Calculations on Mg5InSn3 (P63/mcm) with r2SCAN meta-GGA yield a mean Bader basin volume (Mg) of 7.8 Å³, a mean Bader basin volume (In) of 30.7 Å³ and a mean Bader basin volume (Sn) of 46.5 Å³.

Calculations on germanium dioxide (C2/c) with r2SCAN meta-GGA yield a mean Bader basin volume (Ge) of 7.7 Å³ and a mean Bader basin volume (O) of 18.2 Å³.

With r2SCAN meta-GGA, we obtain for Al2O3 (P21/c) a mean Bader basin volume (Al) of 3.5 Å³ and a mean Bader basin volume (O) of 15.2 Å³.

With r²SCAN+U, we obtain for NiMnSc2O6 (P21/c) a mean Bader basin volume (Ni) of 8.2 Å³, a mean Bader basin volume (Mn) of 6.5 Å³, a mean Bader basin volume (Sc) of 8.4 Å³ and a mean Bader basin volume (O) of 11.2 Å³.

Calculations on ZnIn4Sn (P21/c) with r2SCAN meta-GGA yield a mean Bader basin volume (Zn) of 18.1 Å³, a mean Bader basin volume (In) of 26.2 Å³ and a mean Bader basin volume (Sn) of 29.7 Å³.

Calculations on LaIr2SnSb (P4/nmm) with r2SCAN meta-GGA yield a mean Bader basin volume (La) of 22.1 Å³, a mean Bader basin volume (Ir) of 24.5 Å³, a mean Bader basin volume (Sn) of 19.1 Å³ and a mean Bader basin volume (Sb) of 19.8 Å³.

With r2SCAN meta-GGA, we obtain for Ti4CrC5 (R-3m) a mean Bader basin volume (Ti) of 7.7 Å³, a mean Bader basin volume (Cr) of 7.9 Å³ and a mean Bader basin volume (C) of 11.9 Å³.

Calculations on iridium monoboride (Cmcm) with r2SCAN meta-GGA yield a mean Bader basin volume (Ir) of 17.1 Å³ and a mean Bader basin volume (B) of 5.9 Å³.

With r2SCAN meta-GGA, we obtain for Ti6AsN4 (Cmcm) a mean Bader basin volume (Ti) of 9.1 Å³, a mean Bader basin volume (As) of 22.1 Å³ and a mean Bader basin volume (N) of 11.7 Å³.

With r²SCAN+U, we obtain for Ca3MnO4 (C2/m) a mean Bader basin volume (Ca) of 11.3 Å³, a mean Bader basin volume (Mn) of 10.9 Å³ and a mean Bader basin volume (O) of 14.9 Å³.

Calculations on Ba2SrY2Cu2PtO10 (C2/m) with r²SCAN+U yield a mean Bader basin volume (Ba) of 22.9 Å³, a mean Bader basin volume (Sr) of 16.1 Å³, a mean Bader basin volume (Y) of 12.3 Å³, a mean Bader basin volume (Cu) of 10.3 Å³, a mean Bader basin volume (Pt) of 11.8 Å³ and a mean Bader basin volume (O) of 13.3 Å³.

With r²SCAN+rVV10, we obtain for Rb5LaO4 (Pmmn) a mean Bader basin volume (Rb) of 28.0 Å³, a mean Bader basin volume (La) of 24.4 Å³ and a mean Bader basin volume (O) of 21.7 Å³.

Calculations on Cs4MnSb2Br12 (R-3m) with r²SCAN+U+rVV10 yield a mean Bader basin volume (Cs) of 39.3 Å³, a mean Bader basin volume (Mn) of 11.9 Å³, a mean Bader basin volume (Sb) of 20.2 Å³ and a mean Bader basin volume (Br) of 38.3 Å³.

Calculations on Y5Ag2Si2 (Cmce) with r2SCAN meta-GGA yield a mean Bader basin volume (Y) of 17.6 Å³, a mean Bader basin volume (Ag) of 36.0 Å³ and a mean Bader basin volume (Si) of 30.5 Å³.

Calculations on ReSbOF10 (Cmmm) with r²SCAN+rVV10 yield a mean Bader basin volume (Re) of 8.4 Å³, a mean Bader basin volume (Sb) of 8.4 Å³, a mean Bader basin volume (O) of 15.0 Å³ and a mean Bader basin volume (F) of 15.6 Å³.

With r²SCAN+rVV10, we obtain for La4RhIrSe2 (P2/m) a mean Bader basin volume (La) of 22.4 Å³, a mean Bader basin volume (Rh) of 30.5 Å³, a mean Bader basin volume (Ir) of 32.2 Å³ and a mean Bader basin volume (Se) of 33.4 Å³.

With r²SCAN+U+rVV10, we obtain for NaFeI4 (I-4) a mean Bader basin volume (Na) of 11.4 Å³, a mean Bader basin volume (Fe) of 14.3 Å³ and a mean Bader basin volume (I) of 55.5 Å³.

With r2SCAN meta-GGA, we obtain for RhIrP (F-43m) a mean Bader basin volume (Rh) of 14.4 Å³, a mean Bader basin volume (Ir) of 16.9 Å³ and a mean Bader basin volume (P) of 10.8 Å³.

With r²SCAN+rVV10, we obtain for Hg2CdBr6 (C2/m) a mean Bader basin volume (Hg) of 22.3 Å³, a mean Bader basin volume (Cd) of 17.3 Å³ and a mean Bader basin volume (Br) of 35.8 Å³.

With r2SCAN meta-GGA, we obtain for Rb2BaOsO4 (I-4) a mean Bader basin volume (Rb) of 23.0 Å³, a mean Bader basin volume (Ba) of 25.3 Å³, a mean Bader basin volume (Os) of 19.8 Å³ and a mean Bader basin volume (O) of 15.3 Å³.

With r²SCAN+rVV10, we obtain for RaBrCl (Pnma) a mean Bader basin volume (Ra) of 30.1 Å³, a mean Bader basin volume (Br) of 39.1 Å³ and a mean Bader basin volume (Cl) of 30.2 Å³.

With r2SCAN meta-GGA, we obtain for Y5MgSe6 (C2/m) a mean Bader basin volume (Y) of 16.3 Å³, a mean Bader basin volume (Mg) of 6.1 Å³ and a mean Bader basin volume (Se) of 32.2 Å³.

Calculations on CaYMgZn (F-43m) with r2SCAN meta-GGA yield a mean Bader basin volume (Ca) of 15.5 Å³, a mean Bader basin volume (Y) of 22.8 Å³, a mean Bader basin volume (Mg) of 28.6 Å³ and a mean Bader basin volume (Zn) of 36.8 Å³.

With r²SCAN+rVV10, we obtain for C11H15N3O6 (P-1) a mean Bader basin volume (C) of 9.6 Å³, a mean Bader basin volume (H) of 4.1 Å³, a mean Bader basin volume (O) of 17.0 Å³ and a mean Bader basin volume (N) of 11.1 Å³.